First-principles data

| Formula | Case | Method | Remark | Result |
|---|---|---|---|---|
| the third transition state in the aqueous cleavage of the Si-O bond of Si(C(CH3)3)(OH)2-OSiH3 (a cluster model of a low-k film or a silane's monolayer) by HF | 3 further explicit waters, etchant at 1 mol/L, associative path; at this point: Si-O breaks | B3LYP-D4/C-PCM | - | Si–O_LG distance (LG: leaving group) 2.322 Å; absolute value of the imaginary frequency 125 cm^-1 |
| initially adsorbate-free Al(111) slab with F added at an areal density of 21.8 nm⁻² | recoil ejection of AlF from the surface, kick along the outward normal to the group AlF as a whole with ligands that it shared with its neighbours, which has 3 Al-Al, 5 Al-F and 1 F-Al bonds to the surface and whose Al lies 1.01 Å below the highest atom, 0.83 nm² cell at 0 K, one trajectory after a recoil of 12.74 eV | r2SCAN molecular dynamics | - | outgoing polar angle θ_out of AlF3 at the point of escape 9 °; lateral kinetic energy of AlF3 as it clears the surface 0.03 eV; rotational and vibrational kinetic energy of AlF3 on leaving the surface 0.45 eV; E_kin of the slab at the instant the ejected AlF3 clears the surface 2.79 eV; maximum displacement magnitude among slab atoms when the AlF3 has just cleared the surface 4.51 Å |
| 4H-silicon carbide | substitutional titanium impurity at the silicon site adjacent to an oxygen interstitial (Ti_Si–O_i), 4H polytype, charge +1, Cs symmetry, local vibrational mode: the highest of 2, mainly a stretch of C-O | HSE06 at r2SCAN's lattice | - | harm. freq. 1249 cm^-1 |
| amorphous In-Ga oxide (In:Ga = 1:2) | O atom (bonded to 1 In and 2 Ga; 1.72 Å from the defect) at interstitial H (charge -1; as a hydroxyl; nearest metals Ga at 2.5 Å, In at 2.6 Å, Ga at 2.8 Å, In at 2.9 Å and Ga at 2.9 Å) | HSE06 on r2SCAN geometries | such values missed their lab check; a learned potential made the glass; metals trap two of the electrons, and in HSE06 such forms are almost never as stable as charge +1; includes a lasting rearrangement of the glass; the sign means little, as η is near 1 | C_Q(¹⁷O) -4.16 MHz |